Computed values

Calculations on thermal ALD of Ru on Ru(10-11) from Ru(acac)3, then O2 (doses: 10 Pa for 2 s then 100 Pa for 10 s, with 5 s purges, acac: acetylacetonate) with a mean-field microkinetic model on RPBE//rev-vdW-DF2 (worse than guessing on published processes) (remark: this model missed its lab check; the precursor already loosens a ligand as it lands; the model has no sink for the precursor's carbon, so any that stays limits growth; saturation is unsure, as dense layers rebuild the surface; no growth of Ru; that may be false, as this functional puts deposition too far uphill) yield a net growth per cycle (GPC) of Ru at 300 °C of -0.082 atoms/nm².